Compound; Symmetry; System; Theory; Result
NH4Ga(NH3)F4; C2/m, no. 12; n-type carriers; HSE06 + spin-orbit coupling; "Seebeck coefficient at 600 K (doping 1e+18 per cm³) -497 μV/K; Seebeck coefficient at 600 K (doping 1e+19 per cm³) -301 μV/K; Seebeck coefficient at 600 K (doping 1e+20 per cm³) -126 μV/K"
Rb2ZnI4 (rubidium tetraiodozincate); P21/m, no. 11; n-type carriers; r2SCAN + spin-orbit coupling; "Seebeck coefficient at 600 K (doping 1e+18 per cm³) -541 μV/K; Seebeck coefficient at 600 K (doping 1e+19 per cm³) -346 μV/K; Seebeck coefficient at 600 K (doping 1e+20 per cm³) -174 μV/K; Seebeck coefficient at 600 K (doping 1e+21 per cm³) -35 μV/K"